First-principles data

## ordered Mg0.5Cd0.25Zn0.25O(100) (space group No. 121), t_film = 9.4 Å
r²SCAN results
E_vac − E_VBM: 6.25 eV

## wolframite-type ScNbO4 (space group P2/c)
MACE-MPA-0+D3(BJ) (machine-learned potential) results
V/N: 11.8 Å³ per atom

## FeIn2O4 (space group I41/amd), neutral Fe-on-In antisite, 28-atom cell
r²SCAN results
average outward displacement of the defect's nearest neighbors: -0.035 Å
greatest distance moved by any host atom: 0.085 Å

## Al2CaSe4, (100) slab, thickness t ≈ 7 Å (ordered-cell indices), S substitution at the outermost Se sites
HSE results
theoretical direct band gap: 4.197 eV